Calculated properties

Na3Sm2BiS6 [C2/m] / r²SCAN / electrons per atom (filled shells, Sm 5d) 1.8 / electrons per atom (filled shells, Bi 6s) 2.0 / band centre from the valence band top (filled shells, Bi 6s) -9.38 eV / electrons per atom (filled shells, Bi 6p) 2.1 / electrons per atom (filled shells, S 3p) 4.9 / band centre from the valence band top (filled shells, S 3p) -1.56 eV
BeYb2Si3 [Fmmm] / r²SCAN / electrons per atom (filled shells, Yb 5d) 2.0 / band centre from the Fermi level (filled shells, Yb 5d) -3.60 eV / electrons per atom (filled shells, Yb 4f) 13.7 / band centre from the Fermi level (filled shells, Yb 4f) -0.35 eV / electrons per atom (filled shells, Si 3p) 2.8 / band centre from the Fermi level (filled shells, Si 3p) -3.57 eV
RhTi3Ge2 [Immm] / r²SCAN / electrons per atom (filled shells, Ge 4p) 3.2 / band centre from the Fermi level (filled shells, Ge 4p) -3.49 eV
Ni3Co4 [Immm] / r²SCAN / electrons per atom (filled shells, Co 3d) 7.7 / band centre from the Fermi level (filled shells, Co 3d) -2.99 eV / electrons per atom (filled shells, Ni 3d) 8.8 / band centre from the Fermi level (filled shells, Ni 3d) -2.43 eV